r²SCAN run on MgY₂ (space group Cmcm, orthorhombic), (021) face, terminated by Mg over Y finished: surface formation energy = 1.04 J/m²